Formula & Space group & Functional & Result \\
\hline
K4AuBr3 & Cmmm & r²SCAN+rVV10 & hole mass (along c) 0.97 m_e; hole mass (along b) 11 m_e; hole mass (along a) 22 m_e \\
VO(SO$_4$)·H$_2$O & P2$_1$2$_1$2$_1$ & r²SCAN+U & magnetisation 0.11 T \\
RbTiSnCl$_6$ & C2 & r²SCAN+U+rVV10 & mean Bader charge (Rb) 0.89 e; mean Bader charge (Ti) 1.93 e; mean Bader charge (Sn) 1.35 e; mean Bader charge (Cl) -0.69 e \\
AlTi$_3$N$_4$ & Pm$\bar{3}$m & r²SCAN & permittivity at 633 nm (ε1) -5.3; permittivity at 633 nm (ε2) 2.1 \\